Calculations on the first transition state in the aqueous cleavage of the Hf-N bond of HfF3-NH2 (a cluster model of the oxidised surface of a nitride of Hf) by H2O2 (keeping its O-O bond) (3 further explicit waters, etchant at 1 mol/L, a path on which the metal first binds the new group; at this point: Hf-O forms) with B3LYP-D4/C-PCM yield a Hf-N bond distance (bond to the leaving group) of 2.375 Å, an imag. freq. (abs. value) of 84 cm-1, an incipient Hf–O bond length of 2.965 Å and an angle between the incoming and leaving groups at the reaction center of 62 °. With ωB97X-D3(BJ), we obtain for an intermediate of the gas-phase reaction Hf(N(CH3)2)3Cp + cyclo[NHSiH2NHSiH2] → Hf(NHSiH2NHSiH2N(CH3)2)(N(CH3)2)2Cp (singlet, with both the old and the new bonds, off the path; second reactant: a molecular model of a silazane ring of two Si; surface modeled: silicon nitride) a Hf-N bond length (bond that breaks during the reaction) of 2.38 Å, a Mayer bond order of the Hf–N bond broken in the reaction of 0.40, a Si-N bond length (bond that breaks during the reaction) of 1.87 Å, a Mayer bond order of the Si–N bond broken in the reaction of 0.73, a Hf-N bond distance (bond that forms during the reaction) of 2.33 Å and a Mayer bond order of the new Hf–N bond made by the reaction of 0.49.